Simulation summary

- Y₃Sc₂Ga₃O₁₂ (space group Ia3̄d, No. 230), gap: HSE06, wavelength: 589, thickness: 500: r²SCAN with independent particles and HSE06's gap, at 589 nm n at 589 nm (for ħω < direct E_g) 1.93, double refraction at 589 nm (if that is longer than the direct-gap wavelength) 0.000
- Cu2SiS3 (space group Cmc21), gap: HSE06, wavelength: 589, thickness: 500: r²SCAN with independent particles and HSE06's gap, at 589 nm n at 589 nm (for ħω < direct E_g) 2.83, double refraction at 589 nm (if that is longer than the direct-gap wavelength) 0.127
- Ba8LaCr7F40 (space group P1), gap: own, wavelength: 589, thickness: 500: r²SCAN+U with independent particles and r²SCAN+U's gap, at 589 nm n at 589 nm (for ħω < direct E_g) 1.64, double refraction at 589 nm (if that is longer than the direct-gap wavelength) 0.021
- Ca₂MoO₅ (space group C2, No. 5), gap: HSE06, wavelength: 589, thickness: 500: r²SCAN with independent particles and HSE06's gap, at 589 nm n at 589 nm (for ħω < direct E_g) 2.01, double refraction at 589 nm (if that is longer than the direct-gap wavelength) 0.164